Calculated properties

| crystal | space group | case | theory | result |
|---|---|---|---|---|
| Al3LuLa2O9 | Cmmm | under an applied pressure of 6 GPa | DFT-r2SCAN | lattice constant a 5.253 Å; lattice constant b 15.73 Å; lattice constant c 3.708 Å; density 7.346 g/cm³; mean distance to the nearest neighbour 1.998 Å; shortest distance from Al to its first shell of neighbours 1.845 Å |
| GeZrO4 | R-3m | - | DFT-PBEsol | elastic Debye temperature 495.5 K |